| Formula | Space group | Theory | Net magnetic moment [μB/atom] |
|---|---|---|---|
| monoclinic TeSe₂ | C2 | DFT-r2SCAN | 0.00 |
| hexagonal InNb₃S₆ | P6₃22 | DFT-r2SCAN | 0.00 |
| monoclinic Si₁₄CP₁₂H₄ | Cm | DFT-r2SCAN | 0.00 |
| rhombohedral Rb₃KBa₄Ti₄Nb₄O₂₄ | R3m | DFT-r2SCAN | 0.00 |